Computed values

- acetone adsorbed on TiN(111), with a full layer of O in the places of the next N, coverage 1.08 per nm², intact: rev-vdW-DF2 (remark: not checked against measurements; an idealized termination; a bond of the surface opens) E_ad (negative values indicate attraction to the surface) -0.66 eV
- a-Al2O3 with an OH site density of 7.2 sites/nm², reaction OH* + BuCCH → C6H9* + H2O (BuCCH = 1-hexyne), 1.11 nm² cell, gas at 10 Pa: transition-state theory on ωB97M-V//r2SCAN+rVV10 (remark: not checked against measurements; one patch of a glass that a learned potential made; the slab has a lower form) −k_B d ln k_des/d(1/T) of the gaseous product at 250 °C 1.02 eV, 250 °C desorption rate constant of the gaseous product, as log10(k/s⁻¹) 6.9
- tetragonal Cr5B3 (I4/mcm), r2SCAN structure: PBEsol + Boltzmann transport with a constant mean free path (remark: not checked against measurements) [ρ(B) − ρ(0)]/ρ(0) (orbital, B ⊥ J, mean of three axes, Bλ = 100 T nm) 4.5 %, [ρ(B) − ρ(0)]/ρ(0) (orbital, B ⊥ J, mean of three axes, Bλ = 1000 T nm) 68 %, three-axis-averaged longitudinal orbital magnetoresistance at Bλ = 100 T·nm 2.7 %, three-axis-averaged longitudinal orbital magnetoresistance at Bλ = 1000 T·nm 32 %
- bimolecular gas-phase addition step NH3 + MoO2Cl2 → MoO(NH2)(OH)Cl2: CCSD(T)//ωB97X-D3(BJ) (remark: not checked against measurements; its basis overbinds saddles with such heavy atoms, so the barrier is probably too low) activation enthalpy at 298 K relative to the separated reactants on the singlet surface 104.6 kJ/mol
- the intermediate in the aqueous oxidation of the Si-Si bond of SiH(OH)-SiH2 in the ring SiH(OH)(SiH2)4 (a cluster model of amorphous silicon) by H2O2, 3 further explicit waters, etchant at 1 mol/L, multistep oxidation; at this point: adduct: B3LYP-D4/C-PCM Si–Si(leaving group) distance 2.417 Å
- gas-phase dissociative ionization e⁻ + SnF4(NHMe2) → SnF4⁺ + HNMe2 + 2 e⁻: PBE0-D3(BJ)//ωB97X-D3(BJ) (remark: not checked against measurements) thermochemical onset at 0 K 15.25 eV
- gas-phase dissociative electron attachment e⁻ + PdMe → Pd⁻ + CH3: PBE0-D3(BJ)//ωB97X-D3(BJ) (remark: not checked against measurements) thermochemical onset at 0 K 1.33 eV
- amorphous multicomponent oxide with In, Ga and Zn cations in a mole ratio of 3:1:2, O atom (bonded to 3 In and 1 Zn; 3.71 Å from the defect) at an O vacancy (charge +2; the missing O was bonded to 3 In and 1 Zn; nearest metals Zn at 1.9 Å, In at 1.9 Å, In at 2.6 Å, In at 2.9 Å and In at 3.0 Å): DFT (r2SCAN) (remark: not checked against measurements; a learned potential made the glass; without the cell's charged background, about 0.2 eV higher per unit of positive charge; with the core hole its sign may differ) O 1s binding energy shift in the initial-state approximation, relative to the O mean in the pristine film 0.43 eV, initial-state O 1s core-level binding energy shift relative to the same atom in the defect-free structure -0.06 eV